Calculated properties

WGeSi (No. 38), -1% [010] uniaxial strain
functional: r2SCAN
strain energy: 1.957 meV/atom
σ_uniaxial (tensile > 0): -4.357 GPa

Pt-Cd-Sn compound Pt3Cd3Sn2 (No. 6), biaxial ε∥ = -3%, (001) plane
functional: PBEsol
remark: doubtful
strain energy: 10.90 meV/atom

ZrSi2O6 (No. 21), biaxial ε∥ = -1.2%, (001) plane
functional: rigid-ion Morse (force field)
strain energy: 1.377 meV/atom
avg. in-plane stress (+ = tension): -1.033 GPa

ZrMoN2 (R-3m), +0.75% biaxial strain in the (10-10) plane
functional: PBE
remark: doubtful
strain energy: 1.477 meV/atom

ordered Zr0.25Ti0.75O2 (No. 21), +2.4% (010) biaxial strain, out-of-plane dimension fixed
functional: GFN1-xTB (tight binding)
strain energy: 12.66 meV/atom
avg. in-plane stress (+ = tension): 7.282 GPa

ordered CdS0.375Te0.625 (No. 156), -1% [0001] uniaxial strain
functional: Stillinger-Weber (force field)
strain energy: 0.699 meV/atom
σ_uniaxial (tensile > 0): -0.735 GPa

BaSr2Ru3O9 (barium strontium ruthenium oxide) (No. 123), +1.6% (100) biaxial strain, out-of-plane dimension fixed
functional: MACE-MPA-0 (machine-learned potential)
strain energy: 7.058 meV/atom
avg. in-plane stress (+ = tension): 5.243 GPa

Mg2Zn4SSe5 (P3m1), +1.6% biaxial strain in the (0001) plane, other dimensions held
functional: PW91
strain energy: 4.317 meV/atom
avg. in-plane stress (+ = tension): 1.870 GPa

TiTaAl6 (C2/m), +2% biaxial strain in the (001) plane
functional: PET-OMat-S (machine-learned potential)
strain energy: 8.690 meV/atom
avg. in-plane stress (+ = tension): 4.390 GPa

Li2TeO3 (Cc), -0.5% biaxial strain in the (100) plane
functional: PET-OMat-S (machine-learned potential)
strain energy: 0.153 meV/atom
avg. in-plane stress (+ = tension): -0.326 GPa

rhombohedral germanium(II) telluride, +1.6% (11-20) biaxial strain, out-of-plane dimension fixed
functional: PET-OMat-S (machine-learned potential)
strain energy: 2.965 meV/atom
avg. in-plane stress (+ = tension): 1.022 GPa

Hf3SSe5 (R3), -0.5% biaxial strain in the (0001) plane
functional: r2SCAN+D3(BJ)
strain energy: 0.656 meV/atom
avg. in-plane stress (+ = tension): -0.781 GPa